formula, system, functional, remark, isotropic ²⁹Si hyperfine coupling a [MHz], axial ²⁹Si hyperfine coupling b (A∥ = a + 2b) [MHz]
4H-carborundum, "substitutional vanadium impurity at the Si site complexed with a substitutional Sc impurity at the Si site, 4H polytype, charge -1, spin 1/2, on the quasi-cubic site of Si and the quasi-cubic site of Si, about C1 symmetry, nucleus: Si with 4 C at 1.82 to 1.89 Å, 3.14 Å from the atom with the most spin", PBEsol on HSE06 geometries, the isotropic part lacks core polarization, -44.6, -2.46